Within r²SCAN+rVV10, a single adsorbed platinum atom on (111)-oriented copper strained 3% in biaxial tension is found to have a distance to the nearest Cu atom (at its lowest site) of 2.40 Å, a height above the clean surface's outermost atom (at its lowest site) of 1.78 Å, a Bader charge (at its lowest site) of -0.51 e, a magnitude of its Hirshfeld spin moment (at its lowest site) of 0.00 μB and an energy in the hcp hollow less that in the fcc hollow of 0.064 eV.